crystal	symmetry	theory	result
cubic antiperovskite Ni$_3$CuN	-	LDA	heat of formation -0.2 eV/atom
Co$_5$PtNi$_2$	I4/mmm	PET-OMat-S (machine-learned potential)	transverse sound velocity v$_t$ of the polycrystalline aggregate 3.021 km/s; θ$_D$ from the mean sound velocity 443.1 K